We ran r²SCAN+rVV10 on the etch step (*N)2SiF2 + HF(g) + H2O(g) → (*N)SiF3 + *NH + H2O(g) (HF breaking the Si-N back bond, with H2O as the proton's relay; once the site has reacted with 1 HF; the site also has a dative bond to *NH) on amorphous Si₃N₄ substrate covered with NH₂ at 4.3 per nm² and NH at 4.3 per nm² (at the Si that starts bonded to F at 1.64, F at 1.68, N at 1.86, N at 1.96 and N at 1.96 Å, whose 1.86 Å bond breaks, 1.16 nm² cell) (remark: one patch of a glass that a learned potential made; one site of one small amorphous model; the surface is metastable, as it has a lower form) and found that its highest occupied level of the slab (before the step, relative to vacuum) is -5.22 eV and its lowest unoccupied level of the slab (before the step, relative to vacuum) is -1.50 eV.
When Ga on Al's site next to a vacancy of Al in wurtzite AlN (P63mc) (net spin 2 μB at charge -1 and 1 μB at charge -2) is calculated with r²SCAN + one-dimensional multiphonon theory with HSE06 coupling (remark: from an extrapolated curve; other routes probably dominate; such values missed their lab check badly, and real capture can be far faster), the direct multiphonon capture cross-section at 300 K (hole capture at charge -2) is 1e-20 cm².